Relaxed structures from a DFT study of the etch step (*Ge)2(*GeH)Ge(OH) + H2O(g) + NH3(g) → (*Ge)(*GeH)Ge(OH)2 + *GeH + NH3(g) (H2O breaking the Ge-Ge back bond, with NH3 as the proton's relay) on Ge(100)-(2×1), with one H on each dimer atom

They can include metastable forms, forms that only their symmetry keeps from distorting, and reference structures, such as a clean host or a free molecule. Many lattices were held, and may come from another functional. Learned potentials proposed many of the starting structures, and made any amorphous part.

A slab (56 Ge, 24 H and 1 O atoms), relaxed in r2SCAN+rVV10 with the first 32 atoms held:
81
Lattice="11.3135 0 0 0 11.3135 0 0 0 27.5" pbc="T T F"
H 3.677 0.849 6.007
H 9.331 0.846 6
H 4.808 1.98 6.007
H 10.467 1.982 6
H 0.846 3.674 6
H 6.505 3.677 6.007
H 1.982 4.811 6
H 7.637 4.808 6.007
H 3.674 6.503 6
H 9.334 6.505 6.007
H 4.811 7.639 6
H 10.465 7.637 6.007
H 0.849 9.334 6.007
H 6.503 9.331 6
H 1.98 10.465 6.007
H 7.639 10.467 6
Ge 2.828 0 6.937
Ge 8.485 0 6.937
Ge 0 2.828 6.937
Ge 5.657 2.828 6.937
Ge 2.828 5.657 6.937
Ge 8.485 5.657 6.937
Ge 0 8.485 6.937
Ge 5.657 8.485 6.937
Ge 1.414 1.414 8.352
Ge 7.071 1.414 8.352
Ge 4.243 4.243 8.352
Ge 9.899 4.243 8.352
Ge 1.414 7.071 8.352
Ge 7.071 7.071 8.352
Ge 4.243 9.899 8.352
Ge 9.899 9.899 8.352
Ge 11.292 0.022 9.762
Ge 8.508 2.805 9.764
Ge 2.806 2.852 9.764
Ge 0.021 5.634 9.76
Ge 5.634 5.679 9.762
Ge 2.85 8.463 9.764
Ge 8.463 8.508 9.763
Ge 5.679 11.293 9.762
Ge 4.245 1.417 11.094
Ge 7.072 4.244 11.093
Ge 9.901 7.07 11.091
Ge 1.414 9.9 11.095
Ge 9.902 1.414 11.264
Ge 1.412 4.244 11.26
Ge 4.245 7.072 11.262
Ge 7.072 9.902 11.26
Ge 2.831 0 12.46
Ge 5.662 2.829 12.463
Ge 8.489 5.653 12.461
Ge 0.001 8.483 12.46
Ge 0.004 2.828 12.727
Ge 2.825 5.656 12.721
Ge 5.659 8.489 12.722
Ge 8.488 11.31 12.726
Ge 1.495 1.328 14.022
Ge 6.996 1.49 14.022
Ge 4.311 4.157 14.016
Ge 9.825 4.322 14.024
Ge 7.164 7.006 14.011
Ge 1.335 7.151 14.021
Ge 9.983 9.815 14.022
Ge 4.164 9.979 14.021
Ge 6.199 5.135 15.247
Ge 5.133 0.525 15.286
Ge 3.361 2.29 15.282
Ge 7.969 3.346 15.285
Ge 10.787 6.186 15.289
Ge 9.019 7.956 15.291
Ge 2.306 9.009 15.286
Ge 0.535 10.776 15.284
H 5.511 0.147 16.737
H 2.984 2.678 16.733
H 8.333 2.978 16.743
H 11.168 5.802 16.737
H 8.63 8.34 16.736
H 2.687 8.628 16.735
H 0.152 11.161 16.733
O 5.804 5.739 16.901
H 5.438 5.041 17.455

A slab (56 Ge, 29 H, 1 N and 2 O atoms), relaxed in r2SCAN+rVV10 with the first 32 atoms held:
88
Lattice="11.3135 0 0 0 11.3135 0 0 0 27.5" pbc="T T F"
H 3.677 0.849 6.007
H 9.331 0.846 6
H 4.808 1.98 6.007
H 10.467 1.982 6
H 0.846 3.674 6
H 6.505 3.677 6.007
H 1.982 4.811 6
H 7.637 4.808 6.007
H 3.674 6.503 6
H 9.334 6.505 6.007
H 4.811 7.639 6
H 10.465 7.637 6.007
H 0.849 9.334 6.007
H 6.503 9.331 6
H 1.98 10.465 6.007
H 7.639 10.467 6
Ge 2.828 0 6.937
Ge 8.485 0 6.937
Ge 0 2.828 6.937
Ge 5.657 2.828 6.937
Ge 2.828 5.657 6.937
Ge 8.485 5.657 6.937
Ge 0 8.485 6.937
Ge 5.657 8.485 6.937
Ge 1.414 1.414 8.352
Ge 7.071 1.414 8.352
Ge 4.243 4.243 8.352
Ge 9.899 4.243 8.352
Ge 1.414 7.071 8.352
Ge 7.071 7.071 8.352
Ge 4.243 9.899 8.352
Ge 9.899 9.899 8.352
Ge 11.29 0.022 9.763
Ge 2.809 2.85 9.765
Ge 8.504 2.807 9.766
Ge 0.023 5.635 9.76
Ge 5.633 5.679 9.763
Ge 2.853 8.459 9.761
Ge 8.464 8.506 9.764
Ge 5.679 11.296 9.762
Ge 4.248 1.419 11.101
Ge 7.066 4.241 11.098
Ge 9.902 7.068 11.092
Ge 1.416 9.895 11.088
Ge 9.897 1.413 11.264
Ge 1.414 4.244 11.26
Ge 4.241 7.068 11.266
Ge 7.071 9.902 11.258
Ge 5.654 2.836 12.485
Ge 8.49 5.653 12.457
Ge 0.002 8.483 12.46
Ge 2.832 11.306 12.453
Ge 0.005 2.826 12.719
Ge 2.829 5.648 12.734
Ge 5.656 8.49 12.718
Ge 8.483 11.311 12.729
Ge 1.499 1.328 14.003
Ge 6.991 1.49 14.035
Ge 9.822 4.314 14.019
Ge 7.162 7.006 14.001
Ge 1.335 7.151 14.025
Ge 9.981 9.815 14.02
Ge 4.166 9.984 14.022
Ge 4.315 4.164 14.059
Ge 5.124 0.53 15.301
Ge 3.343 2.281 15.293
Ge 7.972 3.344 15.294
Ge 6.224 5.149 15.274
Ge 10.776 6.186 15.279
Ge 9.011 7.958 15.285
Ge 2.3 9.021 15.282
Ge 0.53 10.787 15.275
H 5.501 0.145 16.75
H 2.907 2.628 16.732
H 8.352 2.982 16.749
H 11.148 5.803 16.736
H 8.625 8.338 16.732
H 2.674 8.654 16.739
H 0.154 11.172 16.726
H 2.309 5.231 16.944
O 5.886 5.769 16.919
H 3.676 6.074 17.27
H 5.701 5.017 17.527
N 2.926 5.528 17.694
H 4.042 4.242 18.305
H 2.386 6.157 18.278
O 4.88 3.708 18.373
H 5.032 3.557 19.309

A slab (56 Ge, 29 H, 1 N and 2 O atoms), relaxed in r2SCAN+rVV10 with the first 32 atoms held:
88
Lattice="11.3135 0 0 0 11.3135 0 0 0 27.5" pbc="T T F"
H 3.677 0.849 6.007
H 9.331 0.846 6
H 4.808 1.98 6.007
H 10.467 1.982 6
H 0.846 3.674 6
H 6.505 3.677 6.007
H 1.982 4.811 6
H 7.637 4.808 6.007
H 3.674 6.503 6
H 9.334 6.505 6.007
H 4.811 7.639 6
H 10.465 7.637 6.007
H 0.849 9.334 6.007
H 6.503 9.331 6
H 1.98 10.465 6.007
H 7.639 10.467 6
Ge 2.828 0 6.937
Ge 8.485 0 6.937
Ge 0 2.828 6.937
Ge 5.657 2.828 6.937
Ge 2.828 5.657 6.937
Ge 8.485 5.657 6.937
Ge 0 8.485 6.937
Ge 5.657 8.485 6.937
Ge 1.414 1.414 8.352
Ge 7.071 1.414 8.352
Ge 4.243 4.243 8.352
Ge 9.899 4.243 8.352
Ge 1.414 7.071 8.352
Ge 7.071 7.071 8.352
Ge 4.243 9.899 8.352
Ge 9.899 9.899 8.352
Ge 11.292 0.026 9.762
Ge 2.815 2.845 9.757
Ge 8.508 2.816 9.766
Ge 11.301 5.649 9.751
Ge 5.639 5.682 9.764
Ge 2.865 8.462 9.759
Ge 8.463 8.499 9.773
Ge 5.685 11.275 9.772
Ge 4.262 1.415 11.096
Ge 7.097 4.276 11.104
Ge 9.874 7.06 11.131
Ge 1.431 9.905 11.076
Ge 1.374 4.237 11.195
Ge 9.895 1.418 11.262
Ge 4.254 7.073 11.27
Ge 7.063 9.862 11.292
Ge 5.692 2.845 12.447
Ge 0.011 8.499 12.433
Ge 2.853 11.305 12.458
Ge 2.744 5.668 12.625
Ge 8.461 5.666 12.557
Ge 8.479 0 12.717
Ge 0.018 2.834 12.705
Ge 5.663 8.441 12.812
Ge 4.182 4.129 13.851
Ge 1.506 1.332 13.998
Ge 6.996 1.506 14.024
Ge 9.882 4.323 14.038
Ge 1.333 7.163 13.993
Ge 10.014 9.849 13.978
Ge 4.173 9.982 14.049
Ge 7.185 7.005 14.203
H 5.065 5.108 14.655
Ge 5.125 0.557 15.289
Ge 3.349 2.315 15.256
Ge 10.818 6.217 15.304
Ge 9.107 8.038 15.308
Ge 2.296 9.02 15.274
Ge 0.541 10.797 15.263
Ge 8.156 3.196 15.352
Ge 6.926 5.262 15.993
H 8.698 2.619 16.683
H 2.976 2.768 16.691
H 4.8 4.574 16.721
H 11.262 5.837 16.733
H 8.834 8.53 16.742
H 2.638 8.628 16.732
H 0.143 11.178 16.708
H 5.493 0.221 16.756
N 5.682 8.225 16.831
O 5.529 5.067 17.115
H 5.053 7.488 17.137
O 8.04 5.952 17.242
H 5.303 9.105 17.167
H 6.557 8.065 17.325
H 7.809 5.58 18.103

A slab (56 Ge, 29 H, 1 N and 2 O atoms), relaxed in r2SCAN+rVV10 with the first 32 atoms held:
88
Lattice="11.3135 0 0 0 11.3135 0 0 0 27.5" pbc="T T F"
H 3.677 0.849 6.007
H 9.331 0.846 6
H 4.808 1.98 6.007
H 10.467 1.982 6
H 0.846 3.674 6
H 6.505 3.677 6.007
H 1.982 4.811 6
H 7.637 4.808 6.007
H 3.674 6.503 6
H 9.334 6.505 6.007
H 4.811 7.639 6
H 10.465 7.637 6.007
H 0.849 9.334 6.007
H 6.503 9.331 6
H 1.98 10.465 6.007
H 7.639 10.467 6
Ge 2.828 0 6.937
Ge 8.485 0 6.937
Ge 0 2.828 6.937
Ge 5.657 2.828 6.937
Ge 2.828 5.657 6.937
Ge 8.485 5.657 6.937
Ge 0 8.485 6.937
Ge 5.657 8.485 6.937
Ge 1.414 1.414 8.352
Ge 7.071 1.414 8.352
Ge 4.243 4.243 8.352
Ge 9.899 4.243 8.352
Ge 1.414 7.071 8.352
Ge 7.071 7.071 8.352
Ge 4.243 9.899 8.352
Ge 9.899 9.899 8.352
Ge 11.291 0.022 9.762
Ge 8.507 2.806 9.764
Ge 2.807 2.851 9.765
Ge 0.021 5.636 9.76
Ge 5.632 5.681 9.763
Ge 2.85 8.463 9.765
Ge 8.462 8.508 9.764
Ge 5.678 11.294 9.76
Ge 4.242 1.411 11.097
Ge 7.071 4.245 11.092
Ge 9.9 7.068 11.092
Ge 1.415 9.902 11.095
Ge 9.901 1.413 11.263
Ge 1.412 4.245 11.261
Ge 4.246 7.075 11.267
Ge 7.064 9.9 11.259
Ge 5.658 2.83 12.462
Ge 8.485 5.658 12.46
Ge 11.311 8.486 12.459
Ge 2.84 11.3 12.467
Ge 0.004 2.829 12.724
Ge 2.826 5.66 12.724
Ge 5.658 8.489 12.734
Ge 8.479 11.311 12.721
Ge 1.496 1.329 14.009
Ge 6.992 1.494 14.022
Ge 4.31 4.157 14.018
Ge 9.819 4.318 14.018
Ge 7.155 6.999 14.014
Ge 1.333 7.158 14.025
Ge 9.974 9.82 14.016
Ge 4.166 9.968 14.044
Ge 5.133 0.522 15.287
Ge 3.36 2.283 15.277
Ge 7.967 3.347 15.291
Ge 6.194 5.123 15.258
Ge 10.78 6.186 15.279
Ge 9.014 7.954 15.28
Ge 2.287 9.03 15.29
Ge 0.519 10.791 15.275
O 5.515 8.378 16.611
H 5.511 0.17 16.746
H 2.969 2.656 16.73
H 8.34 2.976 16.745
H 11.158 5.805 16.734
H 8.652 8.332 16.738
H 0.136 11.178 16.724
H 2.465 5.156 16.809
H 5.7 7.436 16.825
H 2.624 8.676 16.757
O 5.789 5.654 16.929
H 4.809 5.539 17.106
H 6.206 8.875 17.059
N 3.102 5.638 17.436
H 2.865 6.626 17.396
H 2.889 5.315 18.374

A slab (56 Ge, 29 H, 1 N and 2 O atoms), relaxed in r2SCAN+rVV10 with the first 32 atoms held:
88
Lattice="11.3135 0 0 0 11.3135 0 0 0 27.5" pbc="T T F"
H 3.677 0.849 6.007
H 9.331 0.846 6
H 4.808 1.98 6.007
H 10.467 1.982 6
H 0.846 3.674 6
H 6.505 3.677 6.007
H 1.982 4.811 6
H 7.637 4.808 6.007
H 3.674 6.503 6
H 9.334 6.505 6.007
H 4.811 7.639 6
H 10.465 7.637 6.007
H 0.849 9.334 6.007
H 6.503 9.331 6
H 1.98 10.465 6.007
H 7.639 10.467 6
Ge 2.828 0 6.937
Ge 8.485 0 6.937
Ge 0 2.828 6.937
Ge 5.657 2.828 6.937
Ge 2.828 5.657 6.937
Ge 8.485 5.657 6.937
Ge 0 8.485 6.937
Ge 5.657 8.485 6.937
Ge 1.414 1.414 8.352
Ge 7.071 1.414 8.352
Ge 4.243 4.243 8.352
Ge 9.899 4.243 8.352
Ge 1.414 7.071 8.352
Ge 7.071 7.071 8.352
Ge 4.243 9.899 8.352
Ge 9.899 9.899 8.352
Ge 11.292 0.022 9.761
Ge 8.506 2.809 9.765
Ge 2.809 2.852 9.762
Ge 0.02 5.637 9.762
Ge 5.634 5.68 9.765
Ge 2.851 8.464 9.766
Ge 8.462 8.504 9.762
Ge 5.678 11.289 9.759
Ge 4.246 1.414 11.09
Ge 7.071 4.245 11.1
Ge 9.895 7.069 11.098
Ge 1.413 9.9 11.095
Ge 9.901 1.413 11.259
Ge 1.427 4.257 11.256
Ge 4.243 7.071 11.269
Ge 7.061 9.889 11.256
Ge 2.829 0.005 12.457
Ge 5.655 2.828 12.462
Ge 8.48 5.661 12.477
Ge 0.005 8.477 12.461
Ge 0.017 2.84 12.7
Ge 2.837 5.662 12.745
Ge 5.655 8.479 12.741
Ge 8.477 11.299 12.703
Ge 1.496 1.354 14.002
Ge 7 1.476 14
Ge 4.329 4.159 14.035
Ge 9.848 4.319 14.005
Ge 1.344 7.164 14.041
Ge 9.968 9.818 13.998
Ge 4.151 9.984 14.028
Ge 7.146 6.984 14.061
Ge 0.492 10.827 15.248
Ge 5.13 0.537 15.28
Ge 3.357 2.301 15.286
Ge 8.027 3.297 15.258
Ge 6.249 5.035 15.288
Ge 10.791 6.186 15.284
Ge 9.027 7.959 15.287
Ge 2.249 9.07 15.284
H 5.515 0.154 16.734
H 2.974 2.666 16.74
H 8.39 2.923 16.713
H 11.162 5.804 16.741
H 8.666 8.351 16.741
H 0.108 11.207 16.699
O 3.388 6.165 16.832
H 2.561 8.786 16.768
H 5.449 8.864 16.824
O 5.93 5.264 17.04
H 4.964 5.384 17.149
H 3.846 7.01 17.096
H 2.559 6.137 17.32
H 5.943 7.444 17.491
N 5.203 8.145 17.499
H 5.21 8.589 18.411

A slab (56 Ge, 29 H, 1 N and 2 O atoms), relaxed in r2SCAN+rVV10 with the first 32 atoms held:
88
Lattice="11.3135 0 0 0 11.3135 0 0 0 27.5" pbc="T T F"
H 3.677 0.849 6.007
H 9.331 0.846 6
H 4.808 1.98 6.007
H 10.467 1.982 6
H 0.846 3.674 6
H 6.505 3.677 6.007
H 1.982 4.811 6
H 7.637 4.808 6.007
H 3.674 6.503 6
H 9.334 6.505 6.007
H 4.811 7.639 6
H 10.465 7.637 6.007
H 0.849 9.334 6.007
H 6.503 9.331 6
H 1.98 10.465 6.007
H 7.639 10.467 6
Ge 2.828 0 6.937
Ge 8.485 0 6.937
Ge 0 2.828 6.937
Ge 5.657 2.828 6.937
Ge 2.828 5.657 6.937
Ge 8.485 5.657 6.937
Ge 0 8.485 6.937
Ge 5.657 8.485 6.937
Ge 1.414 1.414 8.352
Ge 7.071 1.414 8.352
Ge 4.243 4.243 8.352
Ge 9.899 4.243 8.352
Ge 1.414 7.071 8.352
Ge 7.071 7.071 8.352
Ge 4.243 9.899 8.352
Ge 9.899 9.899 8.352
Ge 11.292 0.021 9.762
Ge 8.506 2.807 9.765
Ge 2.812 2.851 9.762
Ge 0.026 5.635 9.759
Ge 5.633 5.68 9.766
Ge 2.849 8.463 9.767
Ge 8.462 8.504 9.759
Ge 5.677 11.293 9.761
Ge 4.244 1.415 11.098
Ge 7.07 4.243 11.098
Ge 9.9 7.067 11.087
Ge 1.415 9.902 11.098
Ge 9.9 1.412 11.258
Ge 1.432 4.255 11.257
Ge 4.245 7.073 11.271
Ge 7.054 9.882 11.253
Ge 5.657 2.831 12.473
Ge 8.484 5.661 12.461
Ge -0.001 8.48 12.457
Ge 2.844 11.303 12.466
Ge 0.024 2.833 12.697
Ge 2.835 5.666 12.748
Ge 5.647 8.481 12.75
Ge 8.473 11.291 12.696
Ge 1.499 1.341 13.995
Ge 6.984 1.449 14.002
Ge 9.854 4.32 13.987
Ge 7.152 6.991 14.036
Ge 1.336 7.172 14.04
Ge 9.962 9.816 13.997
Ge 4.321 4.157 14.057
Ge 4.148 9.965 14.054
Ge 8.031 3.277 15.223
Ge 0.486 10.822 15.249
Ge 5.13 0.507 15.302
Ge 3.361 2.273 15.289
Ge 6.281 5.048 15.253
Ge 10.78 6.186 15.279
Ge 9.015 7.957 15.284
Ge 2.243 9.067 15.298
O 5.127 7.954 16.386
H 4.345 7.367 16.477
H 2.476 5.32 16.574
H 2.962 2.648 16.739
H 8.372 2.951 16.703
H 11.146 5.79 16.734
H 8.645 8.337 16.738
H 0.093 11.216 16.693
H 5.521 0.158 16.755
H 2.545 8.759 16.776
H 5.794 7.462 16.883
O 6.031 5.37 17.046
N 3.117 5.951 17.045
H 3.897 5.394 17.387
H 6.648 4.817 17.54
H 2.621 6.318 17.851

A slab (56 Ge, 29 H, 1 N and 2 O atoms), relaxed in r2SCAN+rVV10 with the first 32 atoms held:
88
Lattice="11.3135 0 0 0 11.3135 0 0 0 27.5" pbc="T T F"
H 3.677 0.849 6.007
H 9.331 0.846 6
H 4.808 1.98 6.007
H 10.467 1.982 6
H 0.846 3.674 6
H 6.505 3.677 6.007
H 1.982 4.811 6
H 7.637 4.808 6.007
H 3.674 6.503 6
H 9.334 6.505 6.007
H 4.811 7.639 6
H 10.465 7.637 6.007
H 0.849 9.334 6.007
H 6.503 9.331 6
H 1.98 10.465 6.007
H 7.639 10.467 6
Ge 2.828 0 6.937
Ge 8.485 0 6.937
Ge 0 2.828 6.937
Ge 5.657 2.828 6.937
Ge 2.828 5.657 6.937
Ge 8.485 5.657 6.937
Ge 0 8.485 6.937
Ge 5.657 8.485 6.937
Ge 1.414 1.414 8.352
Ge 7.071 1.414 8.352
Ge 4.243 4.243 8.352
Ge 9.899 4.243 8.352
Ge 1.414 7.071 8.352
Ge 7.071 7.071 8.352
Ge 4.243 9.899 8.352
Ge 9.899 9.899 8.352
Ge 11.291 0.024 9.762
Ge 8.507 2.808 9.766
Ge 2.807 2.85 9.764
Ge 0.02 5.634 9.762
Ge 5.633 5.681 9.763
Ge 2.852 8.462 9.763
Ge 8.464 8.504 9.765
Ge 5.679 11.291 9.761
Ge 4.244 1.412 11.093
Ge 7.07 4.247 11.095
Ge 9.897 7.067 11.099
Ge 1.414 9.9 11.091
Ge 9.901 1.415 11.264
Ge 1.412 4.243 11.26
Ge 4.243 7.071 11.266
Ge 7.071 9.899 11.259
Ge 5.658 2.829 12.457
Ge 8.479 5.658 12.473
Ge 0.003 8.483 12.458
Ge 2.829 11.312 12.461
Ge 0.004 2.829 12.728
Ge 2.825 5.656 12.723
Ge 5.661 8.486 12.728
Ge 8.485 11.31 12.721
Ge 1.498 1.333 14.023
Ge 6.997 1.494 14.015
Ge 4.311 4.154 14.01
Ge 9.821 4.319 14.024
Ge 7.145 6.995 14.04
Ge 1.333 7.151 14.021
Ge 9.985 9.82 14.013
Ge 4.163 9.979 14.022
Ge 5.128 0.537 15.277
Ge 3.357 2.301 15.286
Ge 7.971 3.342 15.288
Ge 6.173 5.098 15.278
Ge 10.783 6.185 15.286
Ge 9.02 7.962 15.279
Ge 2.297 9.014 15.284
Ge 0.529 10.785 15.283
H 5.514 0.161 16.731
H 2.977 2.681 16.734
H 8.349 2.957 16.738
H 11.161 5.811 16.741
H 8.661 8.374 16.727
H 2.674 8.632 16.736
H 0.143 11.16 16.733
O 5.591 5.462 16.926
H 5.296 7.715 17.392
H 5.95 9.223 17.395
H 6.36 5.623 17.524
N 5.792 8.397 17.964
H 8.491 6.487 18.332
H 7.125 7.237 18.44
O 7.569 6.359 18.573
H 5.162 8.671 18.711

A slab (56 Ge, 26 H and 2 O atoms), relaxed in r2SCAN+rVV10 with the first 32 atoms held:
84
Lattice="11.3135 0 0 0 11.3135 0 0 0 27.5" pbc="T T F"
H 3.677 0.849 6.007
H 9.331 0.846 6
H 4.808 1.98 6.007
H 10.467 1.982 6
H 0.846 3.674 6
H 6.505 3.677 6.007
H 1.982 4.811 6
H 7.637 4.808 6.007
H 3.674 6.503 6
H 9.334 6.505 6.007
H 4.811 7.639 6
H 10.465 7.637 6.007
H 0.849 9.334 6.007
H 6.503 9.331 6
H 1.98 10.465 6.007
H 7.639 10.467 6
Ge 2.828 0 6.937
Ge 8.485 0 6.937
Ge 0 2.828 6.937
Ge 5.657 2.828 6.937
Ge 2.828 5.657 6.937
Ge 8.485 5.657 6.937
Ge 0 8.485 6.937
Ge 5.657 8.485 6.937
Ge 1.414 1.414 8.352
Ge 7.071 1.414 8.352
Ge 4.243 4.243 8.352
Ge 9.899 4.243 8.352
Ge 1.414 7.071 8.352
Ge 7.071 7.071 8.352
Ge 4.243 9.899 8.352
Ge 9.899 9.899 8.352
Ge 5.666 0.011 9.754
Ge 11.287 0.023 9.761
Ge 8.498 2.805 9.767
Ge 2.816 2.851 9.772
Ge 0.035 5.629 9.771
Ge 5.632 5.675 9.765
Ge 2.851 8.451 9.759
Ge 8.467 8.502 9.757
Ge 4.253 1.439 11.131
Ge 7.044 4.221 11.107
Ge 9.896 7.055 11.094
Ge 1.411 9.888 11.075
Ge 7.079 9.94 11.202
Ge 9.897 1.42 11.262
Ge 1.446 4.247 11.286
Ge 4.247 7.066 11.267
Ge 2.816 11.304 12.438
Ge 8.472 5.627 12.451
Ge 0.007 8.468 12.451
Ge 5.664 2.841 12.553
Ge 5.653 8.567 12.634
Ge 0.003 2.831 12.717
Ge 8.486 11.296 12.711
Ge 2.874 5.65 12.791
Ge 7.197 7.136 13.868
Ge 1.47 1.305 13.987
Ge 9.817 4.323 14.017
Ge 1.332 7.147 14.03
Ge 9.991 9.809 14.005
Ge 4.156 9.985 13.997
Ge 7 1.429 14.054
Ge 4.327 4.127 14.177
H 6.228 6.251 14.682
Ge 5.098 0.496 15.317
Ge 3.289 2.22 15.307
Ge 10.772 6.186 15.287
Ge 9.014 7.965 15.266
Ge 2.303 9.012 15.276
Ge 0.527 10.773 15.27
Ge 8.142 3.16 15.354
Ge 6.064 4.36 16.004
H 5.464 0.051 16.747
H 2.804 2.536 16.736
H 8.72 2.624 16.684
H 11.126 5.81 16.744
H 6.323 6.569 16.744
H 8.568 8.337 16.7
H 2.698 8.642 16.725
H 0.142 11.165 16.715
O 5.518 3.114 17.189
O 6.088 5.732 17.157
H 5.16 3.55 17.973

A slab (56 Ge, 26 H and 2 O atoms), relaxed in r2SCAN+rVV10 with the first 32 atoms held:
84
Lattice="11.3135 0 0 0 11.3135 0 0 0 27.5" pbc="T T F"
H 3.677 0.849 6.007
H 9.331 0.846 6
H 4.808 1.98 6.007
H 10.467 1.982 6
H 0.846 3.674 6
H 6.505 3.677 6.007
H 1.982 4.811 6
H 7.637 4.808 6.007
H 3.674 6.503 6
H 9.334 6.505 6.007
H 4.811 7.639 6
H 10.465 7.637 6.007
H 0.849 9.334 6.007
H 6.503 9.331 6
H 1.98 10.465 6.007
H 7.639 10.467 6
Ge 2.828 0 6.937
Ge 8.485 0 6.937
Ge 0 2.828 6.937
Ge 5.657 2.828 6.937
Ge 2.828 5.657 6.937
Ge 8.485 5.657 6.937
Ge 0 8.485 6.937
Ge 5.657 8.485 6.937
Ge 1.414 1.414 8.352
Ge 7.071 1.414 8.352
Ge 4.243 4.243 8.352
Ge 9.899 4.243 8.352
Ge 1.414 7.071 8.352
Ge 7.071 7.071 8.352
Ge 4.243 9.899 8.352
Ge 9.899 9.899 8.352
Ge 5.665 0.011 9.754
Ge 11.288 0.023 9.761
Ge 8.499 2.805 9.767
Ge 2.816 2.851 9.772
Ge 0.036 5.629 9.77
Ge 5.633 5.674 9.765
Ge 2.851 8.451 9.759
Ge 8.467 8.502 9.757
Ge 4.251 1.438 11.132
Ge 7.045 4.221 11.107
Ge 9.896 7.054 11.092
Ge 1.411 9.887 11.075
Ge 7.08 9.941 11.202
Ge 9.898 1.419 11.262
Ge 1.445 4.245 11.286
Ge 4.247 7.065 11.267
Ge 0.006 8.467 12.45
Ge 2.814 11.305 12.44
Ge 8.472 5.629 12.451
Ge 5.665 2.839 12.554
Ge 5.651 8.568 12.632
Ge 0.002 2.831 12.719
Ge 8.489 11.296 12.711
Ge 2.873 5.65 12.791
Ge 7.197 7.138 13.865
Ge 1.467 1.303 13.992
Ge 9.816 4.325 14.02
Ge 1.33 7.145 14.029
Ge 9.99 9.807 14.003
Ge 4.156 9.984 13.996
Ge 7.004 1.429 14.053
Ge 4.327 4.126 14.177
H 6.227 6.247 14.671
Ge 5.104 0.493 15.316
Ge 3.293 2.216 15.306
Ge 10.768 6.191 15.29
Ge 9.009 7.967 15.269
Ge 2.303 9.01 15.274
Ge 0.525 10.768 15.271
Ge 8.142 3.161 15.356
Ge 6.064 4.362 16.004
H 5.47 0.045 16.746
H 2.817 2.537 16.739
H 8.72 2.624 16.685
H 11.126 5.814 16.746
H 6.179 6.595 16.698
H 8.565 8.344 16.701
H 2.698 8.638 16.722
H 0.138 11.158 16.716
O 6.08 5.746 17.144
O 5.546 3.106 17.191
H 5.045 3.516 17.907

A slab (56 Ge, 26 H and 2 O atoms), relaxed in r2SCAN+rVV10 with the first 32 atoms held:
84
Lattice="11.3135 0 0 0 11.3135 0 0 0 27.5" pbc="T T F"
H 3.677 0.849 6.007
H 9.331 0.846 6
H 4.808 1.98 6.007
H 10.467 1.982 6
H 0.846 3.674 6
H 6.505 3.677 6.007
H 1.982 4.811 6
H 7.637 4.808 6.007
H 3.674 6.503 6
H 9.334 6.505 6.007
H 4.811 7.639 6
H 10.465 7.637 6.007
H 0.849 9.334 6.007
H 6.503 9.331 6
H 1.98 10.465 6.007
H 7.639 10.467 6
Ge 2.828 0 6.937
Ge 8.485 0 6.937
Ge 0 2.828 6.937
Ge 5.657 2.828 6.937
Ge 2.828 5.657 6.937
Ge 8.485 5.657 6.937
Ge 0 8.485 6.937
Ge 5.657 8.485 6.937
Ge 1.414 1.414 8.352
Ge 7.071 1.414 8.352
Ge 4.243 4.243 8.352
Ge 9.899 4.243 8.352
Ge 1.414 7.071 8.352
Ge 7.071 7.071 8.352
Ge 4.243 9.899 8.352
Ge 9.899 9.899 8.352
Ge 5.667 0.011 9.754
Ge 11.289 0.022 9.76
Ge 8.499 2.805 9.767
Ge 2.815 2.851 9.773
Ge 0.038 5.628 9.77
Ge 5.631 5.675 9.764
Ge 2.85 8.451 9.76
Ge 8.467 8.501 9.756
Ge 4.252 1.44 11.132
Ge 7.05 4.229 11.103
Ge 9.901 7.055 11.092
Ge 1.41 9.887 11.078
Ge 7.077 9.935 11.2
Ge 9.898 1.416 11.26
Ge 1.447 4.246 11.291
Ge 4.247 7.066 11.268
Ge 8.47 5.641 12.449
Ge 2.819 11.3 12.441
Ge 5.675 2.841 12.546
Ge 0.004 8.468 12.455
Ge 5.658 8.558 12.635
Ge 11.307 2.837 12.72
Ge 8.494 11.283 12.704
Ge 2.872 5.654 12.797
Ge 7.178 7.117 13.882
Ge 1.446 1.287 13.984
Ge 7.009 1.419 14.037
Ge 9.801 4.325 14.019
Ge 1.32 7.14 14.038
Ge 9.972 9.787 14.015
Ge 4.152 9.967 13.994
Ge 4.333 4.12 14.174
H 6.189 6.202 14.617
Ge 5.115 0.477 15.295
Ge 3.295 2.191 15.261
Ge 10.751 6.188 15.294
Ge 8.979 7.952 15.288
Ge 2.297 9.006 15.278
Ge 0.512 10.756 15.273
Ge 8.128 3.145 15.351
Ge 6.07 4.373 15.996
H 5.469 0.067 16.739
H 2.863 2.523 16.717
H 8.715 2.602 16.675
H 11.119 5.802 16.746
H 8.56 8.348 16.717
H 2.693 8.644 16.728
H 0.139 11.161 16.718
O 6.247 5.903 16.929
O 5.584 3.234 17.322
H 4.637 3.246 17.508
H 6.182 5.66 17.862
